Calculated properties

Compound  Symmetry  Case  Method  Remark  Result
reaction of adsorbed cyclo[CCHCHCHCHCH] with adsorbed O to adsorbed cyclo[CCCHCHCHCH] and OH on Ru(0001)  -  -  harmonic transition-state theory on rev-vdW-DF2  this method missed its lab check on barriers  common logarithm of the rate constant of the forward reaction in s⁻¹ per site, at 200 °C and unit coverages -5.4; common logarithm of the rate constant of the forward reaction in s⁻¹ per site, at 300 °C and unit coverages -2.2; common logarithm of the rate constant of the forward reaction in s⁻¹ per site, at 400 °C and unit coverages 0.1; log10(k_rev/s⁻¹) at 300 °C, per site at unit coverages 6.7
V_O in amorphous In-Ga-Zn-O (In:Ga:Zn = 2:1:2 at. ratio)  -  simulation cell of 161 atoms, sample ID 4  r²SCAN + transition-state theory  a learned potential made the glass; not checked against measurements; corrected for the glass's own relaxation  log10 of the defect diffusivity in cm²/s, charge +2, 100 °C -20.3; log10 of the defect diffusivity in cm²/s, charge +2, 200 °C -16.3; log10 of the defect diffusivity in cm²/s, charge +2, 300 °C -13.7; log10 of the defect diffusivity in cm²/s, charge +2, 400 °C -11.9
dehydrated amorphous SiO2 with strained, exposed Si sites and 1.4 free OH/nm²  -  Cl atom (in Cl4MoO; bonded to Mo; accepting an H bond from O; one of 4 alike) of reacted MoOCl4 (inserted into a surface Si-O bond), adsorbed at an areal density of 0.69/nm²  HSE06 ΔSCF on r²SCAN+rVV10 geometries  not checked against measurements; one small patch, and a learned potential made the glass; the surface is metastable, as it has a lower form; other products may be lower  Cl 2p3/2 XPS chemical shift referenced to the Cl atom bonded to Mo in the free MoOCl4 molecule -1.16 eV
amorphous indium-gallium oxide (1:5 In:Ga)  -  In atom (bonded to 5 O; 2.75 Å from the defect) at interstitial H (charge +1; as a hydroxyl; nearest metals Ga at 2.4 Å, Ga at 2.5 Å, In at 2.7 Å, Ga at 2.8 Å and Ga at 3.0 Å)  LAK on r²SCAN geometries  such values missed their lab check, which had only other elements; a learned potential made the glass; the sign means little, as η is near 1  indium-115 quadrupolar coupling C_Q 240 MHz
amorphous In-Ga-Zn-O (In:Ga:Zn = 5:1:3)  -  In atom (bonded to 6 O; to 5 O without the defect; 3.40 Å from the defect) at an O vacancy (charge +2; the missing O was bonded to 3 In and 1 Zn; nearest metals In at 2.3 Å, In at 2.7 Å, Zn at 2.7 Å, In at 2.8 Å and In at 3.4 Å)  HSE06 on r²SCAN geometries  such values missed their lab check, which had only other elements; a learned potential made the glass; includes a lasting rearrangement of the glass  indium-115 quadrupolar coupling C_Q -342 MHz
the 180° domain wall on (21-30) in wurtzite MgSe  -  an IDB* with a kink every 2½ cells, whose step moves those kinks, at +3% biaxial strain across the polar axis  HSE06 on r²SCAN+rVV10 geometries  not checked against measurements  DW energy 59.6 mJ/m²; domain-wall motion barrier per unit wall area 43.6 mJ/m²
cubic nickel monoaluminide  Pm-3m, cubic  under [110] uniaxial compressive stress  DFT (r2SCAN)  -  length of the most stretched Ni–Ni bond at 10% compressive strain 3.196 Å; length of the most stretched Ni–Ni bond at 12% compressive strain 3.283 Å; length of the most stretched Ni–Ni bond at 14% compressive strain 3.372 Å
gas-phase EI fragmentation pathway SeOCl2 + e⁻ → SeCl2 + O⁺ + 2e⁻  -  -  ωB97M-V//ωB97X-D3(BJ)  not checked against measurements  minimum energy thermochemically required for the reaction at 0 K 17.32 eV
amorphous form of Ga2O3  -  O atom (bonded to 3 Ga; 3.26 Å from the defect) at an O vacancy holding one H (charge +1; as H on metal; the missing O was bonded to 3 Ga; nearest metals Ga at 1.9 Å, Ga at 2.2 Å, Ga at 2.3 Å, Ga at 3.3 Å and Ga at 3.7 Å)  DFT (r2SCAN)  not checked against measurements; a learned potential made the glass; without the cell's charged background, about 0.2 eV higher per unit of positive charge; with the core hole its sign may differ  O 1s BE shift (initial state only) vs. mean O BE of the defect-free film 0.08 eV; O 1s BE shift (initial state only, same atom, defective minus pristine) -0.13 eV
SiH2Cl2* → SiHCl2* + H* on Co-precovered Co/Si-terminated CoSi(100) (20.5 Co/nm²)  -  supercell area of 1.17 nm²  harmonic transition-state theory on rev-vdW-DF2  this method missed its lab check on clean surfaces' barriers; the saddle is mainly another motion than the bond's breaking; further bonds break past the saddle  log10 of the reactive uptake coefficient per gas-surface collision at T = 300 °C 0.0
TiF4(a) → TiF3(a) + F(a) on Si-terminated C54-TiSi2(111) with 8.8 atoms/nm² of predeposited Si  -  supercell area of 1.36 nm²  harmonic transition-state theory on optB88-vdW//rev-vdW-DF2  the same calculation in rev-vdW-DF2 missed its lab check on clean surfaces' barriers; DFT didn't follow the whole path; the saddle is mainly another motion than the bond's breaking  log10 kf(200 °C) in s⁻¹ 6.0; log10 kf(300 °C) in s⁻¹ 7.0; log10 kf(400 °C) in s⁻¹ 7.7; log10(k_rev/s⁻¹) at 300 °C, per site at unit coverages 7.4; log10 of the reactive uptake coefficient per gas-surface collision at T = 300 °C -5.3
Al-site vacancy at the Al-terminated surface of the CsCl-type RhAl(210) slab  -  most stable termination, unreconstructed  r²SCAN + transition-state theory with r²SCAN vibrations  this method missed its lab check on pure metals' adatoms  log₁₀(D⊥ / cm² s⁻¹) of the defect at 300 °C, perpendicular to [001] -20.6; log10 of the surface-layer thickness–diffusivity product for mass transport (δD, cm^3 s^-1), 100 °C, across [001], at exact stoichiometry -44.7; log10 of the surface-layer thickness–diffusivity product for mass transport (δD, cm^3 s^-1), 300 °C, across [001], at exact stoichiometry -32.0; log10 of the surface-layer thickness–diffusivity product for mass transport (δD, cm^3 s^-1), 400 °C, across [001], at exact stoichiometry -28.4
the gas-phase dissociative electron attachment e⁻ + SiH3Cl → SiH3⁻ + Cl  -  -  r²SCAN-D4//ωB97X-D3(BJ)  not checked against measurements  minimum energy thermochemically required for the reaction at 0 K 3.25 eV
Se-substitutional C in freestanding ML 1T-HfSe2  -  -  hybrid DFT (HSE06)  depends on the cell's size; such values missed their lab check  ε(0/2-) − Ev 0.56 eV; Ec − ε(0/2-) 0.80 eV; defect level ε(0/-2) with respect to the vacuum level -5.58 eV
amorphous In-Ga-Zn-O (In:Ga:Zn = 1:4:1)  -  O atom (bonded to 1 In and 2 Ga; 3.47 Å from the defect) at an O vacancy holding two H (charge 0; as two H on metals; the missing O was bonded to 1 In and 2 Ga; nearest metals Ga at 2.1 Å, Ga at 2.4 Å, In at 2.5 Å, Ga at 2.9 Å and Ga at 3.3 Å)  DFT (r2SCAN)  such values missed their lab check; a learned potential made the glass  C_Q (e²qQ/h) of ¹⁷O 3.85 MHz; electric field gradient asymmetry parameter 0.64
Pca2_1 ZrO2:Si with 6.25% Si on the cation sublattice and 1.56% uncompensated O vacancies on the O sublattice  -  fully relaxed at zero stress, one Zr30Si2O63 special quasirandom structure, uniform switching path that exchanges the polar and spacer layers  r²SCAN+rVV10  -  mean anion displacement relative to the cations 0.448 Å; Z* of an anion averaged over its travel -1.98 e
layer of adsorbed cyclopentadienyl (Cp) on the Si-terminated (110) surface of Mo3Si  -  supercell area of 1.35 nm²  rev-vdW-DF2  not checked against measurements  E_f per adsorbate at 5.2 nm⁻² (average, referenced to CH4(g) and H2(g)) 5.91 eV; E_f per adsorbate at 5.9 nm⁻² (average, referenced to CH4(g) and H2(g)) 6.11 eV
wurtzite-type AlN with magnesium substituted on 16.7% and titanium on 16.7% of the cation sites  -  film orientation (0001), -2% biaxial strain, Al32Mg8Ti8N48 simulation cell, one quasi-random structure  DFT (LDA)  the same calculation in r2SCAN+rVV10 missed its lab check  ε∞ (E ⊥ c) 5.33; electronic dielectric constant along [0001] 5.68
aqueous-phase ligand substitution step [Co(NH3)5(H2O)]²⁺ + NH3 ⇄ [Co(NH3)6]²⁺ + H2O  -  -  r²SCAN-D4/SMD//B3LYP-D4 with 12 explicit outer waters  the same calculation in ωB97M-V/SMD missed its lab check; the method's mean absolute error on like measurements is 1.9 log units; a structure keeps a stray imaginary mode  decadic logarithm of the complexation constant at 25 °C -0.1
H-covered 4H-SiC(0001)  -  reaction CH3(g) + H* → CH4(g) (abstraction by a radical) at a surface Si atom, 0.98 nm² cell  r²SCAN+rVV10  -  zero-point energy correction to the activation energy from the adsorbed state -0.01 eV; difference in zero-point energy between the transition state and the separated reactants 0.01 eV; zero-point correction to E_ads before reaction 0.02 eV; ΔE_ZPE of the overall reaction, from separated reactants to separated products 0.16 eV
the gas-phase silylation SnCl2 + SiH4 → Sn(SiH3)Cl + HCl  -  -  transition-state theory with Eckart tunneling on r²SCAN-D4//ωB97X-D3(BJ)  not checked against measurements  log10(k∞/cm³ molecule⁻¹ s⁻¹) at 100 °C -29.1; log10(k∞/cm³ molecule⁻¹ s⁻¹) at 200 °C -25.5; log10(k∞/cm³ molecule⁻¹ s⁻¹) at 300 °C -23.2; log10(k∞/cm³ molecule⁻¹ s⁻¹) at 400 °C -21.5
Ru⁺ + N2 + 2e⁻ product channel in the electron ionization of gas-phase Ru(N2)  -  -  ωB97M-V//ωB97X-D3(BJ)  not checked against measurements; an atom's spin-orbit lowering may be too small  minimum energy thermochemically required for the reaction at 0 K 7.46 eV
gaseous Co(C2Me2)(CO)2(NO)  -  C2Me2: 2-butyne  PBE0-D3(BJ)  -  dipole moment μ 3.38 D; highest occupied molecular orbital eigenvalue, ε_HOMO -6.30 eV; computed HOMO–LUMO gap 4.79 eV; zero-point vibrational energy 288.6 kJ mol⁻¹; S°(298 K) 491 J/(mol K); harmonic IR peak position of the most intense band 1868 cm^-1
*CHCHCHCHC(C)O + *O → *CCHCHCHC(C)O + *OH on Ir(211)  -  -  harmonic transition-state theory on r²SCAN+rVV10//rev-vdW-DF2  the same calculation in rev-vdW-DF2 missed its lab check on barriers; a much lower path may exist  common logarithm of the rate constant of the forward reaction in s⁻¹ per site, at 200 °C and unit coverages -8.7; common logarithm of the rate constant of the forward reaction in s⁻¹ per site, at 300 °C and unit coverages -4.9; common logarithm of the rate constant of the forward reaction in s⁻¹ per site, at 400 °C and unit coverages -2.3; log10(k_rev/s⁻¹) at 300 °C, per site at unit coverages -3.0
SiHCH3* → CH3* + SiH* on Si-terminated CoSi2(111)  -  -  harmonic transition-state theory on RPBE//rev-vdW-DF2  -  log10 kf(200 °C) in s⁻¹ -2.6; log10 kf(300 °C) in s⁻¹ 0.0; log10 kf(400 °C) in s⁻¹ 1.9; log10(k_rev/s⁻¹) at 300 °C, per site at unit coverages 0.7
monoclinic Al7ScN8  Cm, monoclinic  Be substitutional on Al, chemically ordered alloy, 2a site, 4 N neighbors, mean bond length 1.91 Å  DFT (r2SCAN)  -  Bader charge on Be for defect charge state q = +1 1.71 e; Bader charge on Be for defect charge state q = -1 1.73 e
gas-phase addition pathway from MoOF4 + SiH4 to Mo(SiH3)(OH)F4  -  -  PBE0-D3(BJ)//ωB97X-D3(BJ)  not checked against measurements; a species has a lower, rearranged form  ΔHr(T = 298 K) 98.6 kJ mol⁻¹
reaction Mo(Cp)* → Mo* + (Cp)* on Mo(111)  -  -  optB88-vdW//rev-vdW-DF2  the same calculation in rev-vdW-DF2 missed its lab check; DFT didn't follow the whole path  reaction barrier measured from the adsorbed reactant 1.19 eV
gas-phase reaction SiH3(OiPr) → SiH2 + iPrOH  -  -  CCSD(T)//PBE0-D3(BJ)  not checked against measurements  one-step activation enthalpy at 298 K 317.1 kJ mol⁻¹
cubic tantalum monocarbide  Fm-3m, cubic  Ru substitutional on C, chemical potentials bounded by the elemental phases or spontaneous vacancy formation, competing compounds not considered  RPBE on r²SCAN geometries  not checked against measurements  E_sol(Ru), Ta-rich, μ_Ru = E_bulk(Ru) 4.98 eV; E_sol(Ru), C-rich, μ_Ru = E_bulk(Ru) 5.39 eV
clean (10-10) face of GaN in which one indium atom occupies the nearest like surface site sharing no bond with the reaction site  -  reaction Ga(CH3)3(g) → Ga(CH3)2* + CH3* (dissociative adsorption; Ga(CH3)2 goes to the N atom and CH3 to the Ga atom) at two bonded surface atoms (bare Ga and bare N), 1.32 nm² supercell  ωB97M-V//r²SCAN+rVV10  not checked against measurements  precursor-state adsorption energy before reaction (negative = bound) -1.79 eV; E(product) − E(separated reactants) -2.63 eV
interstitial H near the amorphous-SiO2-on-amorphous-InGaZnO4 interface (model 2)  -  0.2 Å inside a-InGaZnO4 from interface 1, coordinated by 1 O (q = +1) or by 1 In and 1 Zn (q = -1)  DFT (r2SCAN)  one site in one model; shallow levels aren't counted; includes a wider rearrangement of the stack  most stable charge state over the full EF range of the a-InGaZnO4 bandgap 1 e